{"compound": "gaseous CHF=CF⁺", "system": "singlet, cation of: 1,2-difluorovinyl radical", "method": "B2GP-PLYP-D3(BJ)//ωB97X-D3(BJ)", "remark": "a ground state's spin is unsure", "singlet-to-triplet electronic energy change [eV]": 0.23}
{"compound": "an adlayer of N(CH3)2 on W(110)", "system": "1.14 nm² cell", "method": "RPBE//rev-vdW-DF2", "remark": "lies above a mixture of thinner and denser layers in rev-vdW-DF2", "adlayer energy of formation normalized per adsorbate, 4.4 adsorbates per nm², reference gases CH4, NH3 and H2 [eV]": 2.22}
{"compound": "reduced-density amorphous InGaZnO4 (ρ = 5.53 g cm⁻³)", "system": "O atom (bonded to 3 Ga; 3.29 Å from the defect) at an O vacancy holding one H (charge +1; as H on metal; the missing O was bonded to 1 Ga and 2 Zn; nearest metals Zn at 2.1 Å, Ga at 2.2 Å, Zn at 2.5 Å, Zn at 3.3 Å and Ga at 3.8 Å)", "method": "LAK on r2SCAN geometries", "remark": "such values missed their lab check; a learned potential made the glass; includes a lasting rearrangement of the glass", "NQCC C_Q for ¹⁷O [MHz]": 4.05}
{"compound": "bare (111) face of platinum", "system": "reaction MoCl5 → MoCl4* + Cl* at a full inhibitor layer of bis(dimethylamino)dimethylsilane (bound by SiMe2(NMe2)2 → SiC6H17N2* + ½ H2; 1.2 per nm²), surface cell area 1.67 nm²", "method": "optB88-vdW//r2SCAN+rVV10", "remark": "not checked against measurements", "ΔE, separated reactants → adsorbed products [eV]": -3.10}
{"compound": "rutile GeO2", "space_group": "P42/mnm, No. 136", "system": "As_i migration, path: the lowest for long-range travel along one line, charge +3", "method": "r2SCAN", "remark": "a rival form or path lies close; not checked against measurements", "migration volume (positive if pressure raises the barrier) [Å3]": 2.6, "slope of migration energy vs. tensile biaxial strain in the (001) plane [meV/%]": -275, "minimum strain derivative of the migration barrier over orientations, uniaxial stress along [100] (tensile strain positive) [meV/%]": -150, "maximum strain derivative of the migration barrier over orientations, uniaxial stress along [100] (tensile strain positive) [meV/%]": 4}
{"compound": "bare Rh(111)", "system": "surface Rh atom (bonded to 9 Rh, and to O of the adsorbate; 0.1 Å above the adsorbate-free surface's top heavy atom; one of 4 alike) beside reacted H2O2 (split into O (on Rh) and H2O (on Rh)), coverage 1.01 per nm²", "method": "r2SCAN on r2SCAN+rVV10 geometries", "remark": "other products may be lower", "ground-state Bader charge of Rh [e]": 0.15, "Bader charge on Rh in the core-hole state, including the charge of the hole [e]": 0.02, "spread of the Rh 3d5/2 initial-state shifts across like atoms (highest minus lowest) [eV]": 0.14}
{"compound": "Si2ON2", "space_group": "Cmc21, No. 36", "system": "Si-site Cu", "method": "DD-RSH-CAM", "remark": "a charge may not be stable; this method missed its lab check", "lowest stable charge state q [e]": -3}
{"compound": "gas-phase ion-pair formation e⁻ + GeMe3(acac) → GeMe3⁺ + acac⁻ + e⁻", "system": "acac: acetylacetonato", "method": "B2GP-PLYP-D3(BJ)//ωB97X-D3(BJ)", "remark": "not checked against measurements", "thermodynamic energy threshold E_thr at 0 K [eV]": 6.93}
{"compound": "an extra Pb atom in porous organosilicate glass (SiCOH) with two methyl groups to three Si", "system": "charge +1, mean over cells", "method": "r2SCAN", "remark": "the glass is a bond-switching model; a saddle is unconfirmed", "Q_Bader(Pb) at the saddle point of the migration path [e]": 0.84, "saddle-point net spin moment for migration [Bohr magnetons]": 1, "closest-atom distance from Pb in the transition-state configuration for migration [Å]": 2.56, "saddle-point strain energy of the amorphous network during migration [eV]": 0.63}
{"compound": "gas-phase reaction ZnHF → Zn + HF", "method": "PBE0-D3(BJ)", "remark": "not checked against measurements", "one-step activation enthalpy at 298 K [kJ mol⁻¹]": 269.4, "Δ‡S (one step, 298 K, 1 bar) [J/(mol K)]": 19}
{"compound": "N dangling-bond defect (two Si back bonds) near the nitrogen-incorporated SiO2/Si(001) interface", "system": "1.9 Å into the amorphous SiO2 from interface 2, total charge 0, reaction: N-H → bare N + H in a nearby bond", "method": "RPBE", "remark": "one path at one site in one model; not checked against measurements", "energy barrier from the initial state to the transition state [eV]": 3.26, "Ea,rev [eV]": 0.47, "reaction energy, ΔE [eV]": 2.79}
{"compound": "pseudomorphically strained V thin film on an adsorbate-free TiC(100) substrate", "method": "RPBE", "remark": "the same calculation in r2SCAN+rVV10 missed its lab check on wetting", "differential formation energy per atom of monolayer 1, unstrained bulk metal reference (wetting if negative) [eV]": 0.92, "energy cost per atom of growing monolayer 2 from strain-free bulk metal [eV]": -0.26, "energy cost per atom of growing monolayer 3 from strain-free bulk metal [eV]": -0.23, "γ(1 ML/substrate) − γ(bare substrate), with μ_metal = E_bulk [J/m²]": 1.57, "per-atom atomization energy of the first adsorbed monolayer, to free atoms and the bare substrate [eV]": 3.92}
{"compound": "TiZrPb2O6", "space_group": "R3m, No. 160", "system": "Pb-site In, site 3a, first coordination shell 9 × O, average site–O distance 2.77 Å", "method": "HSE06", "In–O nearest-neighbour bond length for charge +1 [Å]": 2.26, "In off-site displacement, q = +1 [Å]": 0.18, "In–O nearest-neighbour bond length for charge -1 [Å]": 2.62, "In off-site displacement, q = -1 [Å]": 0.10}
{"compound": "gas-phase reaction AlCl2(OH) → AlCl2 + OH", "method": "a collision-limit estimate on r2SCAN-D4//PBE0-D3(BJ)", "remark": "not checked against measurements", "common logarithm of an upper bound on the high-pressure-limit rate constant in s⁻¹ at 200 °C": -38.4, "common logarithm of an upper bound on the high-pressure-limit rate constant in s⁻¹ at 300 °C": -28.7, "common logarithm of an upper bound on the high-pressure-limit rate constant in s⁻¹ at 400 °C": -21.8}
{"compound": "wurtzite GaN with Y on 33.3% of the cation sites", "system": "stress-free, one quasi-random Ga32Y16N48 cell, uniform polarization reversal through the layered hexagonal structure", "method": "HSE06 on r2SCAN+rVV10 geometries", "calculated Eg (at the transition state) [eV]": 2.25}
{"compound": "single gas-phase pair of neutral Se and In atoms", "system": "lab energies for Se on stationary In, classical scattering off the repulsive wall of the lowest electronic state found", "method": "scalar-relativistic r2SCAN", "remark": "not checked against measurements", "stopping cross section due to elastic nuclear collisions at 169 eV [eV Å²]": 380, "stopping cross section due to elastic nuclear collisions at 506 eV [eV Å²]": 734, "stopping cross section due to elastic nuclear collisions at 1688 eV [eV Å²]": 1380, "stopping cross section due to elastic nuclear collisions at 5063 eV [eV Å²]": 2160}
{"compound": "otherwise clean Ge(111)-(2×2) with adatoms", "system": "reaction Cl* + H* → HCl(g) (recombinative desorption) at an adatom and the nearest rest atom (Ge-Cl and Ge-H), 1.66 nm² supercell", "method": "transition-state theory on rev-vdW-DF2//r2SCAN+rVV10", "remark": "r2SCAN+rVV10 missed its lab check on barriers; the products lie above the transition state", "common logarithm of the reaction rate constant over the barrier (s⁻¹) at T = 300 °C": 5.0, "common logarithm of the reaction rate constant over the barrier (s⁻¹) at T = 400 °C": 6.3, "common logarithm of the reaction rate constant over the barrier (s⁻¹) at T = 500 °C": 7.2}
{"compound": "ruthenium at a Σ5 coincidence-site-lattice symmetric tilt boundary in fcc Cu, (310) plane and [001] tilt axis", "system": "substitutional (Cu replaced), solute loading 2.47 atoms per nm²", "method": "r2SCAN + Landauer transport", "remark": "this method missed its lab check on pure metals' clean boundaries; what a magnetic solute adds depends strongly on the functional; the functionals differ on the solute's moment; may not be converged", "AR_↑ [fΩ m²]": 0.498, "spin-down resistance-area product [fΩ m²]": 1.16}
{"compound": "SiO2(101) (α-cristobalite, 4.9 single silanols/nm²)", "system": "band of the bend of OH bonded to Si (mixed with the motion of the slab's own bonds; the higher in wavenumber of 2 such; 3 modes per cell) at the reacting site before the step Mo(CO)6 → Mo(CO)5* + CO, 1.6 nm² surface cell", "method": "r2SCAN+rVV10", "remark": "such values missed their lab check in r2SCAN+rVV10", "min. harmonic freq. in the band [1/cm]": 946, "ν̃_harm of the band's highest-wavenumber component [1/cm]": 981, "harmonic frequency (E ⊥ surface) [1/cm]": 951, "band position (harmonic, electric vector parallel to the surface) [1/cm]": 970}
{"compound": "one W atom filling a single Si vacancy 2.1 Å beneath the Sc-terminated (010) facet of ScSi", "system": "axes c < a < b, W relaxes off the site", "method": "r2SCAN+rVV10 on rescaled rev-vdW-DF2 geometries", "remark": "the same calculation in rev-vdW-DF2 missed its lab check on pure metals; a host atom moved far off its site", "E_f(W_Si) with respect to solid W and Si [eV]": 3.45}
{"compound": "vapor-phase conversion of TiI4 and BCl3 into TiClI3 and BCl2I by exchange of ligands", "method": "transition-state theory with Eckart tunneling on r2SCAN-D4//ωB97X-D3(BJ)", "remark": "not checked against measurements", "log₁₀[k∞(100 °C)/(cm³ molec⁻¹ s⁻¹)]": -22.9, "log₁₀[k∞(200 °C)/(cm³ molec⁻¹ s⁻¹)]": -21.1, "log₁₀[k∞(300 °C)/(cm³ molec⁻¹ s⁻¹)]": -19.8, "log₁₀[k∞(400 °C)/(cm³ molec⁻¹ s⁻¹)]": -18.9}
{"compound": "reaction Ru(dmpd)2(g) + 9 H2(g) → Ru(s) + 4 C2H4(g) + 6 CH4(g)", "system": "dmpd: 2,4-dimethylpentadienyl", "method": "ωB97M(2) with measured sublimation enthalpies", "remark": "the same calculation in ωB97M-V missed its lab check", "ΔrH(298 K) [eV]": -3.73}
{"compound": "Ga2O3 (amorphous)", "system": "Ga atom (bonded to 5 O; to 6 O without the defect; 2.78 Å from the defect) at interstitial H (charge +1; as a hydroxyl; nearest metals Ga at 2.5 Å, Ga at 2.7 Å, Ga at 2.8 Å, Ga at 2.8 Å and Ga at 2.8 Å)", "method": "r2SCAN", "remark": "not checked against measurements; a learned potential made the glass; without the cell's charged background, about 0.2 eV higher per unit of positive charge; with the core hole its sign may differ", "initial-state contribution to the Ga 1s binding energy shift from the average over Ga atoms in the defect-free film [eV]": 0.29, "initial-state ΔBE(Ga 1s) vs. the same atom without the defect [eV]": 0.43}
{"compound": "NbC", "space_group": "Fm-3m, No. 225", "system": "γ-line for a rigid shift of 1/2[1-10] on the (110) plane", "method": "RPBE on r2SCAN geometries", "remark": "not checked against measurements", "unstable SFE with out-of-plane relaxation only [mJ/m²]": 1377}